Computed values

DFT (PBE) predicts that tetragonal ordered Pb₂Sn₀.₂₅Si₀.₂₅Ge₀.₅ [I4/mmm, #139] has a formation energy of 0.16 eV per atom.

DFT (r2SCAN) predicts that monoclinic ordered W₀.₇₅Mo₀.₂₅SO [Cm, #8] (remark: doubtful: it includes the strain energy of another functional's geometry) has a formation energy of -1.44 eV per atom.

PET-OMAD-S (machine-learned potential) predicts that cubic ordered Si₀.₅Sn₀.₃₇₅Ge₀.₁₂₅ [P-43m, #215] has a formation energy of 0.13 eV per atom.

r2SCAN+D3(BJ) gives monoclinic TaSnS₃Se [Pm, #6] a formation energy of -0.80 eV per atom.